Computed values

r²SCAN + T-matrix and Boltzmann transport predicts that a Ge-on-P substitution in ZB InP (charge -1, no free-carrier scattering, 1e20 defects/cm³) (remark: this method missed its lab check on dopants that give free carriers; the defect's scattering is probably a little low) has a lattice thermal conductivity suppression (1 − κL/κL,0) at 300 K of 44 % and a 300 K thermal resistivity rise due to defects of 12 m K/kW.
r²SCAN + T-matrix and Boltzmann transport gives a vacancy on the O sublattice of ZnInGaO4 in R3m (ordered model, (3 Ga + 1 Zn)-coordinated O site, neutral, 1e20 defects/cm³, averaged over directions) (remark: this method missed its lab check; the real, disordered material conducts heat much less well; probably a little high, from the phonon mesh; a lower structure may have been missed; this charge state may not be the stable one) a lattice thermal conductivity suppression (1 − κL/κL,0) at 300 K of 14 % and a 300 K thermal resistivity rise due to defects of 6.8 m K/kW.
r²SCAN + T-matrix and Boltzmann transport predicts that a Zn-on-C substitution in 3C-SiC (charge +1, 3 unpaired electrons, no free-carrier scattering, 1e20 defects/cm³) (remark: this method missed its lab check on dopants that give free carriers; the defect's scattering is probably a little low; leaves out scattering by the defect's spin or reorientation; may not be converged in the phonon mesh) has a lattice thermal conductivity suppression (1 − κL/κL,0) at 300 K of 58 % and a 300 K thermal resistivity rise due to defects of 2.7 m K/kW.
r²SCAN + T-matrix and Boltzmann transport gives a N-on-O substitution in β-Ga2O3 in C2/m (threefold (two tetrahedral Ga neighbors) O site, neutral, 1 unpaired electron, 1e20 defects/cm³, averaged over directions) (remark: this method missed its lab check; leaves out scattering by the defect's spin or reorientation; probably a little high, from the phonon mesh) a lattice thermal conductivity suppression (1 − κL/κL,0) at 300 K of 2.1 % and a 300 K thermal resistivity rise due to defects of 1.1 m K/kW.
PBEsol (partly with r²SCAN force constants) + T-matrix and Boltzmann transport gives a Na-on-Ga substitution in zinc-blende GaP in F-43m (charge -2, no free-carrier scattering, 1e20 defects/cm³) (remark: the same calculation in r2SCAN missed its lab check on dopants that give free carriers; the defect's scattering is probably a little low) a lattice thermal conductivity suppression (1 − κL/κL,0) at 300 K of 69 % and a 300 K thermal resistivity rise due to defects of 23 m K/kW.
PBEsol (partly with r²SCAN force constants) + T-matrix and Boltzmann transport predicts that C on B's site in BN in F-43m (neutral, 1 unpaired electron, 1e20 defects/cm³) (remark: the same calculation in r2SCAN missed its lab check; leaves out scattering by the defect's spin or reorientation) has a lattice thermal conductivity suppression (1 − κL/κL,0) at 300 K of 28 % and a 300 K thermal resistivity rise due to defects of 0.45 m K/kW.
r²SCAN + T-matrix and Boltzmann transport gives N on Si's site in diamond cubic Si in Fd-3m (neutral, 1 unpaired electron, N relaxed off the site, 1e20 defects/cm³) (remark: this method missed its lab check; leaves out scattering by the defect's spin or reorientation) a lattice thermal conductivity suppression (1 − κL/κL,0) at 300 K of 46 % and a 300 K thermal resistivity rise due to defects of 5.2 m K/kW.
HSE06 (partly with r²SCAN force constants) + T-matrix and Boltzmann transport gives O on N's site in β-Si3N4 in P63/m (2c (on the threefold axis) N site, charge -1, no free-carrier scattering, 1e20 defects/cm³, averaged over directions) (remark: the same calculation in r2SCAN missed its lab check on dopants that give free carriers; the defect's scattering is probably a little low; this method makes the pure crystal's conductivity far too high; a defect's relative effect may be much too large) a lattice thermal conductivity suppression (1 − κL/κL,0) at 300 K of 45 %.